Relaxed structures from a DFT study of these cases:
- the reaction Zr(tfac)2* + Htfac(g) → Zr(tfac)3* + H* (on O) (tfac = trifluoroacetylacetonate) at a top Zr atom (originally bonded to 6 O) on bare monoclinic ZrO2(-111)
- a top Zr atom (originally bonded to 6 O) carrying 2 tfac (the surface has 2 H on its O atoms; tfac = trifluoroacetylacetonate) on bare monoclinic ZrO2(-111)
- a top Zr atom (originally bonded to 6 O) carrying 3 tfac (the surface has 3 H on its O atoms; tfac = trifluoroacetylacetonate) on bare monoclinic ZrO2(-111)

They can include metastable forms and reference structures, such as a clean host or a free molecule. Learned potentials proposed many of the starting structures, and made any amorphous part.

A slab (C15F9H15O78Zr36), relaxed in r2SCAN+rVV10 with the first 36 atoms held:
153
Lattice="11.9703 0 0 -4.9808 11.1149 0 0 0 27.5" pbc="T T F"
O 8.003 3.232 6
O 2.352 6.937 6
O -3.298 10.642 6
O 10.682 0.442 6.446
O 5.031 4.147 6.446
O -0.619 7.852 6.446
O 4.436 0.532 6.537
O -1.214 4.237 6.537
O 5.106 7.942 6.537
O 8.232 0.659 6.926
Zr 9.528 2.347 6.899
O 2.582 4.364 6.926
Zr 3.877 6.052 6.899
O -3.069 8.069 6.926
Zr -1.773 9.757 6.899
O 1.8 2.027 7.142
O 8.12 5.732 7.142
O 2.47 9.437 7.142
Zr 3.832 2.599 7.155
Zr -1.819 6.304 7.155
Zr 4.501 10.009 7.155
Zr 6.307 0.128 7.431
Zr 0.589 0.353 7.428
Zr 0.657 3.833 7.431
Zr 6.909 4.058 7.428
Zr 6.976 7.538 7.431
Zr 1.258 7.763 7.428
O 5.876 2.143 7.948
O 0.226 5.848 7.948
O 6.546 9.553 7.948
O -0.562 2.257 8.149
O 5.758 5.962 8.149
O 0.108 9.667 8.149
O 8.593 3.098 8.498
O 2.943 6.803 8.498
O -2.708 10.508 8.498
O 3.753 2.948 9.137
O -1.886 6.647 9.14
O 4.434 10.336 9.139
O 6.684 0.197 9.506
O 1.037 3.91 9.509
O 7.368 7.604 9.521
O 0.26 0.303 9.723
O 6.571 4.01 9.744
O 0.919 7.719 9.729
Zr 6.22 9.467 10.045
Zr 5.547 2.063 10.058
Zr -0.126 5.774 10.069
O 4.24 0.488 10.238
Zr -0.277 2.278 10.257
O -1.384 4.156 10.284
Zr 6.049 5.98 10.303
O 4.948 7.866 10.276
Zr 0.398 9.698 10.282
O 9.732 1.706 10.543
Zr 8.608 3.547 10.537
Zr 2.962 7.302 10.504
Zr -2.694 11.017 10.524
O 4.082 5.434 10.561
O -1.57 9.158 10.592
Zr 8.433 0.139 10.776
Zr 2.784 3.852 10.757
Zr -2.836 7.554 10.769
O 1.734 1.91 11.14
O 8.15 5.563 11.11
O 2.47 9.291 11.09
O 7.284 1.953 11.292
O 1.654 5.696 11.303
O -3.997 9.398 11.314
O 4.549 3.023 11.628
O -1.07 6.715 11.634
O 5.256 10.383 11.626
O -0.337 2.543 12.338
O 0.439 10.208 12.279
O 6.088 6.31 12.366
O 3.314 7.301 12.647
H -1.17 2.854 12.725
O 8.823 3.543 12.692
O -2.466 11.104 12.683
O 8.156 0.064 12.889
O 2.411 3.763 12.888
O -3.19 7.441 12.88
Zr 7.915 5.392 13.292
Zr 1.4 1.815 13.401
Zr 2.076 5.782 13.428
Zr 2.1 9.281 13.365
Zr -3.582 9.453 13.459
O 5.696 1.543 13.584
Zr 7.693 2.053 13.567
Zr 4.522 3.298 13.603
Zr -1.13 7.111 13.648
O 0.953 7.607 13.605
Zr 5.234 10.548 13.607
O 6.413 8.796 13.677
O 6.567 3.882 13.835
O 0.107 5.313 13.781
Zr 5.087 7.202 13.837
Zr -0.507 11.01 13.85
O 0.262 0.099 13.887
O -1.576 9.134 14.047
O 4.023 5.323 14.192
O 9.702 1.334 14.342
O 3.994 9.071 14.34
O 3.275 1.793 14.359
O -2.3 5.524 14.378
H 10.396 1.828 14.805
O 1.017 10.138 14.787
O 0.224 2.788 14.908
O 6.778 6.384 14.938
H 7.308 7.087 15.344
Zr -0.62 4.438 15.395
O 7.425 1.759 15.699
O -3.559 8.703 15.67
O 1.667 5.383 15.825
O -0.894 7.04 15.938
O 9.441 3.668 16.201
F 3.806 7.014 16.228
F 4.855 1.273 16.631
C -2.925 9.212 16.637
F 1.801 0.453 16.651
C 7.035 2.213 16.802
C 2.4 5.135 16.829
C -0.731 7.926 16.831
F 4.794 5.181 16.909
H 8.931 6.166 16.879
H 1.349 8.189 16.871
C 3.706 5.937 17.044
C 8.608 4.093 17.054
F 7.02 10.396 17.09
C -1.683 8.915 17.183
C -3.626 10.447 17.257
C 5.919 1.38 17.457
C 7.48 3.346 17.456
O -0.18 4.142 17.493
C 0.562 7.915 17.582
F 6.344 0.142 17.732
C 8.841 5.431 17.683
C 2.136 4.243 17.856
H 0.768 6.905 17.944
H -1.387 9.551 18.006
C 0.849 3.751 18.123
H -2.179 5.424 18.223
H 6.931 3.691 18.319
F 3.725 6.437 18.295
H 8.036 5.719 18.354
H 0.58 8.619 18.41
F 5.459 1.914 18.606
H 2.924 4.031 18.565
F -3.392 10.591 18.576
H 0.173 1.887 18.82
C 0.623 2.789 19.241
H 1.54 2.525 19.762
H -0.103 3.207 19.943
